Calculated properties

| formula | symmetry | system | theory | result |
|---|---|---|---|---|
| L21 Co2FeAl | - | ε_biax = +2.4% in the (110) plane, all other strains zero | EAM (force field) | elastic strain energy 15.51 meV per atom; mean in-plane stress (negative in compression) 7.593 GPa |
| RuAl2 | I4/mmm | -2% uniaxial strain along [110] | r²SCAN | elastic strain energy 5.801 meV per atom; stress along the uniaxial loading direction (positive for tension) -6.724 GPa |
| In4AlAsSb4 | R3m, rhombohedral | (0001) plane strained biaxially by -0.5% | PET-OMat-S (machine-learned potential) | elastic strain energy 0.442 meV per atom; mean in-plane stress (negative in compression) -0.432 GPa |
| Ni7Sn | P-6m2, hexagonal | (0001) plane strained biaxially by -2.4% | SevenNet-0 (machine-learned potential) | elastic strain energy 15.65 meV per atom; mean in-plane stress (negative in compression) -9.470 GPa |
| high-pressure clinoenstatite (magnesium metasilicate) | - | (100) plane strained biaxially by +2% | PET-MAD-S 1.6 (machine-learned potential) | elastic strain energy 5.563 meV per atom; mean in-plane stress (negative in compression) 3.957 GPa |
| VNiAs | Pnma, orthorhombic | [100] axis strained uniaxially by +1% | PET-MAD-S 1.6 (machine-learned potential) | elastic strain energy 0.574 meV per atom; stress along the uniaxial loading direction (positive for tension) 1.501 GPa |
| Ag3InP2O8 | C2/m | -1.5% biaxial strain in the (001) plane | r²SCAN | elastic strain energy 1.815 meV per atom; mean in-plane stress (negative in compression) -1.479 GPa |
| NpFe2Si2 | I4/mmm | +4.5% biaxial strain in the (001) plane, other dimensions held | MACE-MPA-0 (machine-learned potential) | elastic strain energy 55.67 meV per atom; mean in-plane stress (negative in compression) 12.04 GPa |
| InAl5P6 | C222 | -0.75% biaxial strain in the (001) plane | GFN1-xTB (tight binding) | elastic strain energy 0.728 meV per atom; mean in-plane stress (negative in compression) -0.722 GPa |
| C10H10Br4N2Pt | C2/m | +4.5% shear strain between [001] and [010] | r²SCAN+D3(BJ) | elastic strain energy 0.043 meV per atom; shear stress τ 0.023 GPa |
| Ti8Si2C3N | Cm, monoclinic | strained +3% in shear between [001] and [010] | GFN1-xTB (tight binding) | elastic strain energy 3.012 meV per atom; shear stress τ 2.641 GPa |
| Ta2GaC MAX phase | - | uniaxial [1-100] strain of +2.25%, laterally clamped | MACE-MPA-0 (machine-learned potential) | elastic strain energy 7.464 meV per atom; stress along the uniaxial loading direction (positive for tension) 7.236 GPa |
| cubic perovskite potassium niobium oxide | - | [001] axis strained uniaxially by +0.5% | MACE-MPA-0 (machine-learned potential) | elastic strain energy 0.322 meV per atom; stress along the uniaxial loading direction (positive for tension) 1.520 GPa |
| TiNi5Cu2 | I4/mmm | -1.6% biaxial strain in the (001) plane | GAM | elastic strain energy 3.068 meV per atom; mean in-plane stress (negative in compression) -2.254 GPa |
| wurtzite indium(III) phosphide | P6_3mc, hexagonal | strained +2.25% in shear between [0001] and [1-100] | SevenNet-l3i5 (machine-learned potential) | elastic strain energy 1.329 meV per atom; shear stress τ 0.715 GPa |
| WTiO4 | I41md | +2.4% biaxial strain in the (001) plane, other dimensions held | GGA-PBEsol | elastic strain energy 20.43 meV per atom; mean in-plane stress (negative in compression) 12.27 GPa |